DFT results

crystal; space group; functional; g(EF) [per eV per atom]
AgGe2TeSe2; Cmc21; r2SCAN+rVV10; 0.40
Au2InSb; R-3m; DFT-r2SCAN; 0.44
Au5CuGe; C2/c; DFT-r2SCAN; 0.30
Y3CSb; Cmcm; DFT-r2SCAN; 0.65